r2SCAN meta-GGA predicts that Li replacing Ti (Li(Ti)) in rhombohedral BaO3Ti (remark: this charge state isn't settled) has a nearest-neighbor Li-O distance (charge state 0) of 1.89 Å, an off-centre displacement of the Li atom at charge 0 of 0.54 Å, a nearest-neighbor Li-O distance (charge state -3) of 2.14 Å and an off-centre displacement of the Li atom at charge -3 of 0.17 Å.
DD-RSH-CAM predicts that Li on Ge's site in rutile GeO2 (space group P42/mnm) has a nearest-neighbor Li-O distance (charge state +1) of 1.94 Å, an off-centre displacement of the Li atom at charge +1 of 0.04 Å, a nearest-neighbor Li-O distance (charge state 0) of 1.91 Å, an off-centre displacement of the Li atom at charge 0 of 0.08 Å, a nearest-neighbor Li-O distance (charge state -1) of 1.99 Å and an off-centre displacement of the Li atom at charge -1 of 0.00 Å.
r2SCAN meta-GGA gives Li replacing Hf (Li(Hf)) in HfO4Zr (space group P2_1) (chemically ordered alloy) (remark: this charge state isn't settled) a nearest-neighbor Li-O distance (charge state +2) of 1.91 Å and an off-centre displacement of the Li atom at charge +2 of 0.65 Å.